Computed values

Calculations on rhombohedral Br9 Cs3 Ho2 (R-3c, #167) with HSE06 (remark: 4f levels left out) yield a calculated E_gap of 5.21 eV.
With GW (G₀W₀@HSE06), we obtain for CsMn(CN)3 (Fm-3m) a calculated E_gap of 1.31 eV.